HSE06+BSE run on ZnB2GeO6 (space group R-3, rhombohedral) finished: lowest direct exciton binding energy = 0.578 eV, E_opt (first bright exciton) = 5.666 eV, n(589 nm) with excitonic effects = 1.930
HSE06+BSE run on Cs2P2SO5 (space group Imm2, orthorhombic) finished: lowest direct exciton binding energy = 2.949 eV, E_opt (first bright exciton) = 4.241 eV
HSE06+BSE run on 3R-AgAlO2, (0001) plane strained biaxially by -1.6% finished: lowest direct exciton binding energy = 0.380 eV, E_opt (first bright exciton) = 3.929 eV, n(589 nm) with excitonic effects = 2.486
HSE06+BSE run on 3R-CuAlO2, ε_[11-20] = +1.6%, uniaxial (remark: doubtful: the reference from which the result counts may be unsound) finished: lowest direct exciton binding energy = 0.596 eV
HSE06+BSE run on Fr2KLaI6 (space group Fm-3m) (remark: doubtful) finished: lowest direct exciton binding energy = 1.510 eV, E_opt (first bright exciton) = 2.994 eV, n(589 nm) with excitonic effects = 1.993
HSE06+BSE run on LaAsO4 (space group I41/a, tetragonal), external pressure of 1.5 GPa (remark: doubtful) finished: lowest direct exciton binding energy = 0.801 eV, E_opt (first bright exciton) = 5.618 eV, n(589 nm) with excitonic effects = 1.973
HSE06+BSE run on CaO2 (space group Immm, orthorhombic), external pressure of 5 GPa finished: lowest direct exciton binding energy = 2.012 eV
HSE06+BSE run on BaBi2Al2O7 (space group R32, rhombohedral) finished: lowest direct exciton binding energy = 0.761 eV, E_opt (first bright exciton) = 3.919 eV, n(589 nm) with excitonic effects = 2.022
HSE06+BSE run on xenotime-type LuPO4 (remark: doubtful) finished: lowest direct exciton binding energy = 1.837 eV, E_opt (first bright exciton) = 6.252 eV, n(589 nm) with excitonic effects = 1.840 [experimental value: refractive index 1.675 (at 589 nm, in the basal plane)]
HSE06+BSE run on AgInC4N4 (space group P-43m, cubic), external pressure of 1.5 GPa finished: lowest direct exciton binding energy = 1.973 eV, E_opt (first bright exciton) = 3.911 eV, n(589 nm) with excitonic effects = 1.674
HSE06+BSE run on CsKAg2O4 (space group C2, monoclinic) finished: lowest direct exciton binding energy = 2.100 eV, E_opt (first bright exciton) = 2.301 eV
HSE06+BSE run on Cs3F2Br (space group P-3m1, trigonal), (10-10) plane strained biaxially by -1.5% finished: lowest direct exciton binding energy = 0.810 eV, E_opt (first bright exciton) = 4.665 eV, n(589 nm) with excitonic effects = 1.709
HSE06+BSE run on Tl2ZrF6 (space group P-3m1, trigonal), external pressure of 7.5 GPa finished: lowest direct exciton binding energy = 0.818 eV, E_opt (first bright exciton) = 5.208 eV, n(589 nm) with excitonic effects = 2.014
HSE06+BSE run on ZnSeF (space group C2, monoclinic) finished: lowest direct exciton binding energy = 1.038 eV, E_opt (first bright exciton) = 1.918 eV
G0W0+BSE run on NaLiTeO4 (space group I-4), +2.4% uniaxial strain along [110] finished: lowest direct exciton binding energy = 2.673 eV, E_opt (first bright exciton) = 5.371 eV, n(589 nm) with excitonic effects = 1.584
HSE06+BSE run on Ba2MgN6C6O6 (space group R-3, rhombohedral) finished: lowest direct exciton binding energy = 1.560 eV, E_opt (first bright exciton) = 4.366 eV, n(589 nm) with excitonic effects = 1.959
HSE06+BSE run on CsLiTeO4 (space group F-43m, cubic) finished: lowest direct exciton binding energy = 2.529 eV, E_opt (first bright exciton) = 3.464 eV
HSE06+BSE run on NaBTiO4 (space group I-4) finished: lowest direct exciton binding energy = 1.891 eV, E_opt (first bright exciton) = 4.351 eV, n(589 nm) with excitonic effects = 1.859
G0W0+BSE run on Li2ZrF6 (space group P-31m) finished: lowest direct exciton binding energy = 3.216 eV, E_opt (first bright exciton) = 9.252 eV, n(589 nm) with excitonic effects = 1.502
HSE06+BSE run on LuSi2TaO8 (space group I-4m2, tetragonal), cell parameters taken from LaSi2TaO8 (remark: doubtful) finished: lowest direct exciton binding energy = 0.793 eV, E_opt (first bright exciton) = 4.017 eV, n(589 nm) with excitonic effects = 2.078
HSE06+BSE run on LiLa2O3H (space group Immm, orthorhombic) (remark: doubtful) finished: lowest direct exciton binding energy = 0.407 eV, n(589 nm) with excitonic effects = 2.261
HSE06+BSE run on α-KHF2 (space group I4/mcm, tetragonal) finished: lowest direct exciton binding energy = 1.999 eV, E_opt (first bright exciton) = 7.734 eV, n(589 nm) with excitonic effects = 1.432 [experimental value: refractive index 1.327 (at 589 nm, least principal value)]
HSE06+BSE run on CsPbInCl6 (space group P312, trigonal) finished: lowest direct exciton binding energy = 1.370 eV, E_opt (first bright exciton) = 3.421 eV, n(589 nm) with excitonic effects = 1.915
HSE06+BSE run on YSbO3 (space group R3m), at 1.5 GPa finished: lowest direct exciton binding energy = 0.535 eV, E_opt (first bright exciton) = 4.445 eV, n(589 nm) with excitonic effects = 2.120
HSE06+BSE run on RbYLuF7 (space group Amm2), on the lattice of CsYLuF7 (remark: doubtful) finished: lowest direct exciton binding energy = 3.899 eV, E_opt (first bright exciton) = 5.314 eV, n(589 nm) with excitonic effects = 1.537
HSE06+BSE run on CaMgSeS (space group Amm2, orthorhombic), -3.6% strain along the [010] axis, no transverse cell relaxation finished: lowest direct exciton binding energy = 0.431 eV, n(589 nm) with excitonic effects = 2.438
HSE06+BSE run on SrZn2F6 (space group C2/m, monoclinic) finished: lowest direct exciton binding energy = 1.865 eV, E_opt (first bright exciton) = 5.664 eV, n(589 nm) with excitonic effects = 1.525
HSE06+BSE run on Cs2LiSbCl6 (space group Fm-3m, cubic) finished: lowest direct exciton binding energy = 0.646 eV, E_opt (first bright exciton) = 3.495 eV, n(589 nm) with excitonic effects = 2.100
HSE06+BSE run on La2GaCoO6 (space group R-3, rhombohedral) (remark: doubtful) finished: lowest direct exciton binding energy = 1.689 eV
HSE06+BSE run on Na2SrPbCl6 (space group R3, rhombohedral), cell parameters taken from Na2SrPbBr6 finished: lowest direct exciton binding energy = 1.324 eV, E_opt (first bright exciton) = 4.110 eV, n(589 nm) with excitonic effects = 1.903
G0W0+BSE run on BiN2F5 (space group Immm), +1.2% shear strain between [010] and [100] finished: lowest direct exciton binding energy = 3.548 eV, E_opt (first bright exciton) = 4.177 eV, n(589 nm) with excitonic effects = 1.458
HSE06+BSE run on CsScO2 (space group P4/nmm, tetragonal) finished: lowest direct exciton binding energy = 0.957 eV, E_opt (first bright exciton) = 4.200 eV, n(589 nm) with excitonic effects = 1.941